Simulation summary

With PBE0-D3(BJ) on r2SCAN+rVV10 geometries, we obtain for one H2 molecule in densified SiO<sub>2</sub> glass (remark: not checked against measurements; the glass is a bond-switching model) an overall permeation barrier along the optimal minimum-energy path (MEP) through the glass, referenced to the isolated gas species (5-cell median) of 0.68 eV and a median migration energy E<sub>m</sub> of 5 model cells (deepest site to the peak of the lowest-barrier path across the glass) of 0.79 eV.